With HSE06 hybrid DFT, we obtain for palladium replacing zirconium (PdZr) in monoclinic zirconium(IV) oxide (P2₁/c) (charge +1, spin 1/2, about C1 symmetry, nucleus: Zr with 7 O at 2.03 to 2.39 Å, 2.39 Å from the atom with the most spin) (remark: not checked against measurements; a lower, rearranged state exists) a ⁹¹Zr quadrupole coupling constant CQ of -44.6 MHz and an electric field gradient asymmetry parameter of 0.60.
Calculations on the lithium-scandium pair (LiGa–ScGa) in gallium mononitride (charge -1, spin 1/2, about C1 symmetry, nucleus: Ga with 4 N at 1.94 to 1.95 Å, 3.51 Å from the atom with the most spin) with HSE06 hybrid DFT (remark: the isotropic part lacks core polarization) yield a gallium-69 hyperfine parameter along the principal axis of weakest coupling of -8.91 MHz, an intermediate-magnitude principal value of the ⁶⁹Ga hyperfine tensor of -10.2 MHz and a ⁶⁹Ga principal hyperfine coupling constant (largest in magnitude) of -10.5 MHz.
Calculations on layered hexagonal phase of ZnO with a beryllium cation fraction of 8.33%, constrained to stay flat (clamped to the wurtzite phase's (0001) plane at -1% biaxial strain, one quasi-random Zn44Be4O48 cell) with r²SCAN+rVV10 (remark: not checked against measurements) yield an energy difference from the wurtzite film, E − E_film(wurtzite) of 292.7 meV per formula unit.
Calculations on near-interface N_O in an a-SiO₂/a-InGaZnO₄ stack (1.3 Å into the amorphous SiO2 from interface 1) with r2SCAN meta-GGA (remark: one site in one model; the same calculation in HSE06 missed its lab check) yield a (0/-1) charge transition level above the VBM of amorphous InGaZnO₄ of 1.09 eV.
Calculations on In on Ge's site next to Si on Ge's site in diamond-cubic Ge (Fd-3m) (at the measured lattice, charge -1, C3v symmetry, local vibrational mode: the 2nd highest of 2, mainly a stretch of In-Si) with r2SCAN meta-GGA yield a harmonic vibrational frequency shift on substituting ³⁰Si for the defect's ²⁸Si of -10.8 cm⁻¹.
Calculations on an O atom (bonded to 2 In and 1 Zn; 2.27 Å from the defect) at interstitial H (charge +1; as a hydroxyl; nearest metals In at 2.6 Å, In at 2.6 Å, In at 2.6 Å, In at 2.7 Å and Zn at 2.8 Å) in amorphous In-Zn oxide (In:Zn = 2:1) with r2SCAN meta-GGA (remark: not checked against measurements; a learned potential made the glass; includes a lasting rearrangement of the glass; without the cell's charged background, about 0.2 eV higher per unit of positive charge; with the core hole its sign may differ) yield an initial-state O 1s core-level shift (CLS) from the mean O binding energy in the defect-free film of 0.23 eV and an O 1s binding energy shift in the initial-state approximation, relative to the same atom without the defect of 0.11 eV.
With PBEsol on r²SCAN geometries, we obtain for K on Ta's site in amorphous Ta50N32O18 (mean over sites) (remark: not checked against measurements; a learned potential made the glass) a substitutional defect formation energy (bulk K and bulk Ta reservoirs) of 3.29 eV.
Calculations on the water-phase oxidation of Si-H in the SiGe model cluster SiH₂(GeH₃)-H by H₂O₂ with HF (3 further explicit waters, etchant at 1 mol/L, its parts already together, multistep oxidation) with ωB97M-V/C-PCM//B3LYP-D4 (remark: this method missed its lab check) yield a G(reactant complex) − G(separated reactants) at 25 °C of 36.4 kJ mol⁻¹, a free energy of TS1 with respect to the isolated reactants at 25 °C (Si–O formation with 4 H transfers) of 119.2 kJ mol⁻¹, a G(adduct intermediate) − G(separated reactants) at 25 °C of 112.1 kJ mol⁻¹, a Gibbs free energy change from the free reactants to the second transition state (H–O bond forms as the Si–H and O–O bonds break) at 25 °C of 142.9 kJ mol⁻¹ and a free energy of the product complex with respect to the isolated reactants at 25 °C of -389.3 kJ mol⁻¹.
Calculations on SiH₂Cl₂* → SiH₂Cl* + Cl* on Ru/Si-terminated CsCl-type RuSi(110) with 7.2 Cl/nm² preadsorbed (0.97 nm² cell) with r²SCAN+rVV10//rev-vdW-DF2 (remark: not checked against measurements; the layer rearranges into a higher form than its reference, and a lower one may exist) yield a ΔEr (each adsorbed species calculated separately) of 0.19 eV.
With optB88-vdW on rev-vdW-DF2 geometries, we obtain for an ordered monolayer of the amine C6H7N (R-NH2 → RNH2*, R = phenyl) on bare Rh(111) (4.6 molecules per nm², 2 per cell) (remark: not checked against measurements; noisy by about 0.05 eV) a work function of the surface without the monolayer of 5.47 eV.
Calculations on the reaction CH3CH(CH3)NH* → CH3CH(CH3)N* + H* on Al-terminated NiAl(100) with optB88-vdW//rev-vdW-DF2 (remark: not checked against measurements) yield a ΔEr (each adsorbed species calculated separately) of 0.17 eV.
Calculations on the gallium-gallium pair (GaAs–GaAs) in gallium monoarsenide (charge +1, spin 1/2, about Cs symmetry, nucleus: Ga with 5 Ga at 2.38 to 2.91 Å, part of the defect, 2.91 Å from the atom with the most spin) with r²SCAN on HSE06 geometries (remark: the ground state is unsure) yield a Voronoi spin population of the atom of -0.009 electrons.
Calculations on a gold adatom on vanadium (110) with transition-state theory on PBEsol (remark: the same calculation in r2SCAN+rVV10 missed its lab check on barriers) yield a jump rate per path along the easiest diffusion direction at 25 °C of 9e+06 s⁻¹, a jump rate per path along the easiest diffusion direction at 100 °C of 9.3e+07 s⁻¹, a jump rate per path along the easiest diffusion direction at 250 °C of 1.3e+09 s⁻¹ and a jump rate per path along the easiest diffusion direction at 400 °C of 5.9e+09 s⁻¹.
With r²SCAN+rVV10, we obtain for a zero-bias junction of FE Hf₀.₅Zr₀.₅O₂(001) (Pca2_1) with O-terminated RuO₂(100) on both sides (8 cation planes thick, ordered alloy, rutile RuO2 strained to fit the film, abrupt single-domain model, polarization counted from cubic fluorite, with 1/2 H added for each outermost cation at its top interface, polarized toward the top interface, planes counted from the interface that the polarization points away from) (remark: not checked against measurements; an electrode reconstructed) a LDOS at EF (cation plane 1) of 0.055 per eV per cation, a LDOS at EF (cation plane 2) of 0.0034 per eV per cation, a LDOS at EF (cation plane 3) of 0.00044 per eV per cation, a LDOS at EF (cation plane 4) of 3.2e-05 per eV per cation, a LDOS at EF (cation plane 5) of 1e-05 per eV per cation and a LDOS at EF (cation plane 6) of 9.7e-05 per eV per cation.
Calculations on an ordered monolayer of the amine C10H6F17N (R-NH2 → RNH2*, R = 1H,1H,2H,2H-perfluorodecyl) on clean Ir(111) (3.14 molecules per nm², 2 per cell) with r²SCAN+rVV10 on rev-vdW-DF2 geometries (remark: not checked against measurements) yield a work function of the surface without the monolayer of 5.65 eV.
Calculations on gaseous CrI3 (name: chromium triiodide) with r²SCAN-D4//ωB97X-D3(BJ) (remark: not checked against measurements; this method's vertical and adiabatic electronic energies are in an impossible order, so at least one is poor) yield an IE_ad (rearranged cation structure) of 9.27 eV.